Computed values

compound & system & functional & remark & classical capture barrier from the configuration-coordinate curves (electron capture at charge 0) [eV] & Marcus capture barrier (electron capture at charge 0) [eV] & Marcus capture barrier (hole capture at charge -1) [eV] \\
\hline
tetragonal GeO2 & Au atom occupying a Ge lattice site (Au_{Ge}), spin-polarized, total moment 1 μB at charge state 0 and 2 μB at charge state -1 & HISS & such barriers missed their lab check, and real ones can be far lower & 0.05 & 0.07 & 0.66 \\